Computed values

At the DFT (r2SCAN) level, RbKNpO4 (No. 107) shows an electron effective mass of 2.30 m_e.
According to hybrid DFT (HSE06), TlI3 (thallium(I) triiodide) (No. 166) has a calculated min. direct gap of 1.91 eV, a calculated energy gap including spin-orbit interaction of 1.18 eV and a calculated lowest direct energy gap with spin–orbit effects of 1.81 eV.
According to r2SCAN+rVV10, In2GaBr3 (Immm) has an electron effective mass of 0.30 m_e.
At the DFT (r2SCAN) level, Sc2Pt2Si (C2/c) shows a DOS at the Fermi level of 0.43 per eV per atom.
At the DFT (r2SCAN) level, NbNi2Ir (No. 63) shows a Nb 4d contribution to N(E_F) in states per eV per Nb atom of 0.34, a Ni 3d contribution to N(E_F) in states per eV per Ni atom of 0.37 and an Ir 5d contribution to N(E_F) in states per eV per Ir atom of 0.21.
According to DFT (r2SCAN), Ta6VFe (I4/mmm) has an elastic shear modulus of 65.8 GPa, a Young's modulus E of 177 GPa, a Poisson's ratio of 0.34, a ρ of 14.9 g/cm^3, a B of 186 GPa and an elastic anisotropy index Aᵁ of 0.05.
According to DFT (r2SCAN), Ca2Cu4AgGe3 (P-4m2) has a calculated energy band gap of 0.0 eV.
According to DFT (r2SCAN), Pd8TeSe2 (No. 12) has an electric field gradient V_zz at Te of -3.96 ×10²¹ V/m², a (V_xx − V_yy)/V_zz at the Te site of 0.47, an electric field gradient V_zz at Se of 3.77 ×10²¹ V/m² and a (V_xx − V_yy)/V_zz at the Se site of 0.61.
According to r2SCAN+rVV10, HfNb2Se6 (No. 12) has a plasma frequency ω_p of 2.33 eV, a r.m.s. Fermi speed of 4.13 ×10⁵ m/s, a resistivity–mean free path product (ρλ) of 39.0 ×10⁻¹⁶ Ω m², a smallest principal plasma frequency of 0.86 eV, a largest intraband plasma frequency of 3.13 eV and a resistivity scaling figure of merit ρλ for the best axis of 23.8 ×10⁻¹⁶ Ω m².
According to DFT (r2SCAN), La2Cu3In (Fmmm) has an unscreened Drude plasma frequency ħω_p of 3.26 eV, a lowest bare plasma energy over all polarisations of 2.50 eV, a lowest-energy plasmon of 11.61 eV, a LSPR quality factor −ε′/ε″ (λ = 633 nm) of 0.93, a solar absorptance at zero transmittance of 35 % and a light transmittance τ_v of a 10 nm layer of 43 %.
At the r2SCAN+rVV10 shifted to the HSE06 gap level, C11H20N2O3 (No. 1) shows a static refractive index n(0) of 1.59, a high-frequency dielectric constant ε_∞ of 2.52, an index of refraction at 589 nm of 1.60, a double refraction at long wavelengths of 0.066, a birefringence at 589 nm of 0.070 and an Abbe value of 62.
According to r2SCAN+rVV10, K3Pr3ZrS8 (No. 166) has an electron DOS mass m_de of 0.74 m_e, a 300 K effective density of conduction-band states N_C of 1.6e+19 cm^-3, a ΔE to next CB of 0.30 eV, an effective hole mass of 0.99 m_e, a density-of-states mass m_d* for holes of 2.1 m_e and an effective density of states for holes at T = 300 K of 7.5e+19 cm^-3.
According to DFT (r2SCAN), LaYSc2S4 (P2/m) has a ρλ product along the least favorable axis of 12.8 ×10⁻¹⁶ Ω m².
According to r2SCAN+rVV10, KTl3Br4 (No. 65) has an average partial charge on potassium by Bader partitioning of 0.84 e, an average partial charge on thallium by Bader partitioning of 0.67 e and an average partial charge on bromine by Bader partitioning of -0.71 e.
At the r2SCAN+rVV10 level, C30H20Cu4N2O16 (No. 2) shows a formation energy from the elements of -0.4 eV atom⁻¹.
At the DFT (r2SCAN) level, SrAl2Si2 (No. 62) shows a formation energy from the elements of -0.3 eV atom⁻¹.